{"formula": "triclinic Au3 Cu1 Ir4 Ni2 Pt6", "sg": "P1", "case": "at p = 1.5 GPa", "xc": "CHGNet 0.3.0 (machine-learned potential)", "volume [Å³/atom]": 15}
{"formula": "orthorhombic Ti-Al-Mo compound TiAlMo5", "sg": "Fmm2", "xc": "EAM (force field)", "volume [Å³/atom]": 16}
{"formula": "monoclinic Ag4 Sc1 Sr2 Y1 Zn4", "sg": "C2/m", "case": "under +1.12% shear between [001] and [010]", "xc": "HSE06 hybrid DFT", "density of states within about 0.4 eV of the Fermi level [states/eV per atom]": 0.644, "energy relative to the unstrained cell [meV/atom]": 0.061, "shear stress [GPa]": 0.094}
{"formula": "Pt8Ag", "sg": "I4/mmm", "xc": "SevenNet-l3i5 (machine-learned potential)", "shear modulus (Hill average) [GPa]": 50.14, "Young's modulus (Hill average) [GPa]": 138.8, "elastic constant C11 [GPa]": 278.3, "elastic constant C12 [GPa]": 133.7, "elastic constant C13 [GPa]": 180.6, "elastic constant C33 [GPa]": 246.7}
{"formula": "trigonal Hg2CdTe3 (mercury cadmium telluride)", "sg": "P-3m1", "xc": "HSE06 hybrid DFT", "energy of formation [eV/atom]": -0.2}
{"formula": "Hg4P6N12S", "sg": "I-43m", "xc": "PET-OMat-S (machine-learned potential)", "shear modulus (Hill average) [GPa]": 66.10, "Young's modulus (Hill average) [GPa]": 172.8, "elastic constant C11 [GPa]": 224.5, "elastic constant C12 [GPa]": 111.1, "elastic constant C44 [GPa]": 73.22, "Poisson's ratio (Hill average)": 0.307}
{"formula": "monoclinic InGaAlSb3 (indium gallium aluminum antimonide)", "sg": "Cm", "case": "under uniaxial strain of -1.5% in the [001] direction", "xc": "HSE06 hybrid DFT", "volume [Å³/atom]": 31}
{"formula": "monoclinic MgHg2S3 (magnesium mercury sulfide)", "sg": "Cc", "xc": "r2SCAN meta-GGA", "volume [Å³/atom]": 25}